Simulation summary

r2SCAN predicts that orthorhombic intermetallic La₂Cd₃Sn₃ in Pmmm has a mean Bader atomic volume of lanthanum of 23.4 Å³, a mean Bader atomic volume of cadmium of 25.1 Å³ and a mean Bader atomic volume of tin of 30.5 Å³. r2SCAN gives tetragonal intermetallic CaTiPt in P4/nmm a mean Bader atomic volume of calcium of 15.9 Å³, a mean Bader atomic volume of titanium of 11.7 Å³ and a mean Bader atomic volume of platinum of 40.5 Å³. r²SCAN+rVV10 predicts that monoclinic Cs₂MnU₂Te₆ (cesium manganese uranium telluride) in C2/m has a mean Bader atomic volume of cesium of 40.4 Å³, a mean Bader atomic volume of manganese of 14.8 Å³, a mean Bader atomic volume of uranium of 22.8 Å³ and a mean Bader atomic volume of tellurium of 46.9 Å³. r²SCAN+rVV10 gives monoclinic C₇H₄AgBrO₃ in P2₁/c a mean Bader atomic volume of silver of 19.9 Å³, a mean Bader atomic volume of hydrogen of 4.9 Å³, a mean Bader atomic volume of carbon of 8.8 Å³, a mean Bader atomic volume of oxygen of 15.5 Å³ and a mean Bader atomic volume of bromine of 34.1 Å³. r2SCAN predicts that CaSn4 in Imma has a mean Bader atomic volume of calcium of 15.2 Å³ and a mean Bader atomic volume of tin of 30.5 Å³. r2SCAN predicts that Ag3PdF8 in R-3m has a mean Bader atomic volume of silver of 17.0 Å³, a mean Bader atomic volume of palladium of 10.8 Å³ and a mean Bader atomic volume of fluorine of 12.8 Å³. r2SCAN predicts that tetragonal intermetallic InGa₂ in I4/mmm has a mean Bader atomic volume of indium of 23.0 Å³ and a mean Bader atomic volume of gallium of 19.6 Å³. r2SCAN gives tetragonal intermetallic LaGa₄ in I4/mmm a mean Bader atomic volume of lanthanum of 23.4 Å³ and a mean Bader atomic volume of gallium of 19.7 Å³. r²SCAN+U predicts that tetragonal O₉P₂VZn₂ in I4cm has a mean Bader atomic volume of zinc of 10.1 Å³, a mean Bader atomic volume of vanadium of 8.0 Å³, a mean Bader atomic volume of phosphorus of 2.8 Å³ and a mean Bader atomic volume of oxygen of 16.1 Å³. r2SCAN predicts that rhombohedral CeO₁₂Rb₂Te₃ in R3̄m has a mean Bader atomic volume of rubidium of 29.9 Å³, a mean Bader atomic volume of cerium of 15.7 Å³, a mean Bader atomic volume of tellurium of 8.4 Å³ and a mean Bader atomic volume of oxygen of 15.8 Å³. r2SCAN predicts that cubic Nb₂F₅ (niobium fluoride) in Im3̄m has a mean Bader atomic volume of niobium of 12.1 Å³ and a mean Bader atomic volume of fluorine of 13.5 Å³. r2SCAN predicts that tetragonal BaRh₂B₂ (barium rhodium boride) in I4/mmm has a mean Bader atomic volume of barium of 26.5 Å³, a mean Bader atomic volume of rhodium of 17.8 Å³ and a mean Bader atomic volume of boron of 12.7 Å³. r2SCAN predicts that monoclinic intermetallic MgCoSn₃ in C2/m has a mean Bader atomic volume of magnesium of 7.2 Å³, a mean Bader atomic volume of cobalt of 19.7 Å³ and a mean Bader atomic volume of tin of 27.2 Å³. r²SCAN+rVV10 gives monoclinic Sr₃Pd₂Sb₄ (strontium palladium antimonide) in C2/m a mean Bader atomic volume of strontium of 20.2 Å³, a mean Bader atomic volume of palladium of 27.2 Å³ and a mean Bader atomic volume of antimony of 35.1 Å³. r2SCAN gives Y2ScAg6 in C2/m a mean Bader atomic volume of yttrium of 15.6 Å³, a mean Bader atomic volume of scandium of 12.3 Å³ and a mean Bader atomic volume of silver of 23.7 Å³. r2SCAN predicts that Pd7As2Se2 in C2/m has a mean Bader atomic volume of palladium of 17.2 Å³, a mean Bader atomic volume of arsenic of 15.9 Å³ and a mean Bader atomic volume of selenium of 19.6 Å³.